Crystal & Space group & Method & Remark & ΔH_mix relative to Hf3ZrO8 (I-42m) and Hf3SnO8 (I-42m) [meV atom⁻¹] \\
\hline
SnZrHf6O16 & Amm2 & DFT-r2SCAN & doubtful: the reference from which the result counts may be unsound & 3.364 \\